{"formula": "TiSc2B6", "sg": "P-31m", "case": "lutetium-on-scandium substitution, substitution level 1/12", "xc": "DFT-r2SCAN", "DOS near EF (about ±0.4 eV) [states/eV per atom]": 0.255}
{"formula": "Zr5P2Se4", "sg": "C2/m", "case": "neutral phosphorus self-interstitial, 33 atoms per supercell", "xc": "HSE06+D3(BJ)", "DOS near EF (about ±0.4 eV) [states/eV per atom]": 0.300}
{"formula": "Nb", "case": "substitutional ruthenium, substitution level 1/32", "xc": "DFT-r2SCAN", "DOS near EF (about ±0.4 eV) [states/eV per atom]": 1.288}
{"formula": "TaMoN", "sg": "P4/nmm", "case": "In substituting for Mo, 1 in 8", "xc": "DFT-PBEsol", "DOS near EF (about ±0.4 eV) [states/eV per atom]": 0.344}
{"formula": "W2Nb2STe7", "sg": "P3m1", "xc": "DFT (LDA)", "DOS near EF (about ±0.4 eV) [states/eV per atom]": 0.500}
{"formula": "RhPO5", "sg": "C2/c", "case": "neutral O vacancy (site 1 of 3), 28-atom cell", "xc": "DFT-HSE06", "DOS near EF (about ±0.4 eV) [states/eV per atom]": 0.095, "spin polarization ratio near the Fermi energy [%]": -97.82, "M_tot per cell [Bohr magnetons]": 4, "maximum local spin moment [Bohr magnetons]": 0.665}
{"formula": "Al2Co4Si3Ge", "sg": "Cm", "xc": "DFT-r2SCAN", "DOS near EF (about ±0.4 eV) [states/eV per atom]": 0.331, "ΔE_mix vs. P-3m1 Co2AlSi2 and P-3m1 Co2AlGe2 [meV atom⁻¹]": 7.872}
{"formula": "Al8YCa3", "sg": "P3m1", "case": "silicon-on-aluminum substitution (site 3 of 4), substitution level 1/24", "xc": "DFT-HSE06", "DOS near EF (about ±0.4 eV) [states/eV per atom]": 0.433}
{"formula": "InCuNiHf", "sg": "P-3m1", "case": "niobium-on-hafnium substitution, substitution level 1/8", "xc": "DFT-PBEsol", "DOS near EF (about ±0.4 eV) [states/eV per atom]": 0.529}
{"formula": "CuSn4", "sg": "Ccce", "xc": "DFT-r2SCAN", "DOS near EF (about ±0.4 eV) [states/eV per atom]": 0.407}
{"formula": "Fe8Co5Ni3", "sg": "P4mm", "xc": "DFT-r2SCAN", "DOS near EF (about ±0.4 eV) [states/eV per atom]": 0.746, "spin polarization ratio near the Fermi energy [%]": -63.62, "maximum local spin moment [Bohr magnetons]": 3.131}
{"formula": "W3Mo3Si2", "sg": "R32", "xc": "DFT-PBEsol", "DOS near EF (about ±0.4 eV) [states/eV per atom]": 0.454, "G_Hill [GPa]": 144.2, "isotropic Young's modulus in the Voigt–Reuss–Hill (VRH) scheme [GPa]": 369.6, "highest Γ-point phonon frequency of the simulation cell [cm⁻¹]": 334.3, "ΔE_mix vs. Pm-3n Mo3Si and Pm-3n W3Si [meV atom⁻¹]": -4.360, "polycrystalline Poisson's ratio ν (Hill average)": 0.282}
{"formula": "Pt11Al5", "sg": "P2/m", "case": "Pd substituting for Pt (site 1 of 7), 1 in 22", "xc": "r²SCAN+SOC", "DOS near EF (about ±0.4 eV) [states/eV per atom]": 0.337}
{"formula": "Ga2NbMg", "sg": "P4/mmm", "case": "neutral magnesium vacancy defect, 32 atoms per supercell", "xc": "DFT-r2SCAN", "DOS near EF (about ±0.4 eV) [states/eV per atom]": 0.437}
{"formula": "Ti3Ta2Zr3Si8", "sg": "Pm", "case": "neutral tantalum vacancy defect (site 2 of 2), 32 atoms per supercell", "xc": "r²SCAN-L", "DOS near EF (about ±0.4 eV) [states/eV per atom]": 0.427}
{"formula": "rock-salt LaTe", "sg": "Fm-3m", "xc": "rev-vdW-DF2", "DOS near EF (about ±0.4 eV) [states/eV per atom]": 0.554, "G_Hill [GPa]": 19.63, "isotropic Young's modulus in the Voigt–Reuss–Hill (VRH) scheme [GPa]": 53.03, "c11 [GPa]": 149.5, "c12 [GPa]": 13.87, "c44 [GPa]": 5.57}
{"formula": "Y5ScGa2O2", "sg": "Amm2", "xc": "HSEsol+SOC", "DOS near EF (about ±0.4 eV) [states/eV per atom]": 0.541}
{"formula": "CuNiBa6", "sg": "P-31c", "case": "zinc-on-nickel substitution, substitution level 1/4", "xc": "DFT-PBEsol", "DOS near EF (about ±0.4 eV) [states/eV per atom]": 1.052}
{"formula": "MgHfNi4", "sg": "F-43m", "case": "neutral Hf vacancy, 24-atom cell", "xc": "HSEsol", "DOS near EF (about ±0.4 eV) [states/eV per atom]": 0.526}
{"formula": "Ir7V", "sg": "Fm-3m", "xc": "vdW-DF", "DOS near EF (about ±0.4 eV) [states/eV per atom]": 0.817}
{"formula": "Al2Ti3Hf3", "sg": "Pmmm", "case": "germanium-on-aluminum substitution, substitution level 1/8", "xc": "DFT-PBEsol", "DOS near EF (about ±0.4 eV) [states/eV per atom]": 1.002}
{"formula": "BiY2O2", "sg": "I4/mmm", "case": "carbon-on-oxygen substitution, substitution level 1/10", "xc": "v2-sregTM", "DOS near EF (about ±0.4 eV) [states/eV per atom]": 0.308}
{"formula": "AgPd5Si", "sg": "P4/mmm", "case": "platinum-on-palladium substitution (12-fold site), substitution level 1/20", "xc": "TM", "DOS near EF (about ±0.4 eV) [states/eV per atom]": 0.585}
{"formula": "Al3Ru2", "sg": "I4/mmm", "case": "bismuth-on-ruthenium substitution, substitution level 1/10", "xc": "WC", "remark": "doubtful: the average over energy may be far from the value at the Fermi level itself, and can even change the other way", "DOS near EF (about ±0.4 eV) [states/eV per atom]": 0.304}
{"formula": "Ba2Ga3Sn5", "sg": "C222", "case": "Al substituting for Sn (site 1 of 4), 1 in 15", "xc": "optB88-vdW", "DOS near EF (about ±0.4 eV) [states/eV per atom]": 0.441}
{"formula": "W2B", "sg": "I4/mcm", "xc": "DFT-r2SCAN", "DOS near EF (about ±0.4 eV) [states/eV per atom]": 0.501}
{"formula": "Fe6Co2PtNi", "sg": "P4mm", "xc": "DFT-HSE06", "DOS near EF (about ±0.4 eV) [states/eV per atom]": 0.292, "spin polarization ratio near the Fermi energy [%]": -30.36, "maximum local spin moment [Bohr magnetons]": 3.467}
{"formula": "In4AuCu", "sg": "I422", "xc": "r²SCAN+SOC", "DOS near EF (about ±0.4 eV) [states/eV per atom]": 0.330}
{"formula": "Cr2CaB6", "sg": "Immm", "xc": "r²SCAN+rVV10", "DOS near EF (about ±0.4 eV) [states/eV per atom]": 0.415}
{"formula": "δ-Ni2Al3", "case": "arsenic-on-aluminum substitution (11-fold site), substitution level 1/18", "xc": "HSE12", "DOS near EF (about ±0.4 eV) [states/eV per atom]": 0.182}
{"formula": "RuCr8", "sg": "I4/mmm", "xc": "DFT-PBEsol", "DOS near EF (about ±0.4 eV) [states/eV per atom]": 0.979}
{"formula": "MoNb2ZrS8", "sg": "P3m1", "case": "chromium-on-niobium substitution (site 1 of 2), substitution level 1/6", "xc": "DFT-HSE06", "DOS near EF (about ±0.4 eV) [states/eV per atom]": 0.179, "spin polarization ratio near the Fermi energy [%]": -58.58, "M_tot per cell [Bohr magnetons]": 4.777, "maximum local spin moment [Bohr magnetons]": 2.745}